First-principles data

Crystal, Symmetry, System, Method, Remark, Result
indium cadmium fluoride In2CdF4, I4/mmm, -, vdW-DF-cx, -, bulk modulus 33 GPa
AlGaNP, P1, +2.25% uniaxial strain parallel to [100], DFT (PBEsol), -, volume 15.3 Å³ per atom
alpha-quartz GeO2, -, ε_biax = -1.5% in the (0001) plane, DFT-LDA, -, lowest optical phonon at the zone centre (negative if imaginary) 130.4 cm⁻¹
Ti-Mo-Rh compound Ti2Mo2Rh, I4/mmm, -, rSCAN, doubtful: it includes the strain energy of another functional's geometry, formation energy -0.51 eV per atom